formula	space group	case	method	remark	result
O interstitial near the amorphous Al$_2$O$_3$/amorphous In$_3$GaZn$_2$O$_8$ interface	-	0.3 Å into the amorphous Al2O3 from interface 1, bonded to 3 Al at charge 0, bonded to 3 Al + 1 In at charge -2, Fermi level at the VBM of amorphous In3GaZn2O8, against O2 molecules	HISS	one site in one model; the defect moves or rebonds away from this site; its depth differs with its charge; not checked against measurements	formation energy (charge -1) 4.05 eV
α-quartz SiO$_2$	-	aluminum-sulfur pair (AlSi–SO), charge +3, C1 symmetry, local vibrational mode: the only one, mainly a stretch of O-S, in a phonon gap	PBEsol at r²SCAN's lattice	its lab check passed, but had no case like this; the structure may be metastable in r2SCAN	harmonic wavenumber 903 cm-1
β-Ga$_2$O$_3$	C2/m	nitrogen-tin pair (NO–SnGa), charge +1, spin 1/2, on the Ga site with 6 O at a mean 2.00 Å and the O site with 3 Ga at a mean 1.87 Å, about Cs symmetry, nucleus: Ga with 3 O at 1.82 to 1.85 Å and 1 N at 1.89 Å, 1.89 Å from the atom with the most spin, mean of 2 alike	r²SCAN on HSE06 geometries	the isotropic part lacks core polarization; in a test radical the isotropic part was over 25% off the all-electron value	isotropic ⁶⁹Ga hyperfine coupling a -112 MHz; axial ⁶⁹Ga hyperfine coupling b (A∥ = a + 2b) 2.54 MHz
reaction Pt(CH3)3(Cp)* + O* → Pt(cyclo[CCHCHCHCH])(CH3)3* + OH* on Pt(111)	-	-	RPBE//rev-vdW-DF2	-	activation barrier from the separately adsorbed reactants 0.62 eV
ordered In$_{0.25}$Al$_{0.75}$P	P-43m	substitutional molybdenum impurity at the indium site (MoIn), ordered alloy	DD-RSH-CAM	-	zero phonon line (hole capture at charge 0) 1.41 eV; relaxation energy (hole capture at charge 0) 0.25 eV; mean phonon energy (hole capture at charge 0) 40 meV; lower bound on the Huang Rhys factor (hole capture at charge 0) 6.2; classical barrier to nonradiative capture (hole capture at charge 0) 1.36 eV; emission peak if radiative (hole capture at charge 0) 1.16 eV
CH$_3$CH(CH$_3$)OH(ads) → CH$_3$CH(CH$_3$)O(ads) + H(ads) on Me-amd-precovered (3.1 nm⁻²) Ru(0001)	-	1.59 nm² cell, Me-amd: N,N'-dimethylacetamidinate	r²SCAN+rVV10//rev-vdW-DF2	the same calculation in rev-vdW-DF2 missed its lab check on clean surfaces' barriers	activation barrier from the adsorbed reactant 0.59 eV; energy of the transition state relative to the gas-phase reactant 0.13 eV
Ta	Im-3m	dissolved Be	PBEsol on r²SCAN geometries	the same calculation in r2SCAN missed its lab check	equilibrium activation energy of diffusion as an interstitial, from its most stable site 1.90 eV
6-atom nickel cluster on the bare (110) surface of rutile TiO$_2$	-	most favorable adsorption geometry found, cluster unreacted with the surface	PBEsol	the same calculation in r2SCAN+rVV10 missed its lab check; the program warned about an electronic state; depends on the slab's thickness	energy to detach one atom as an isolated adatom 0.97 eV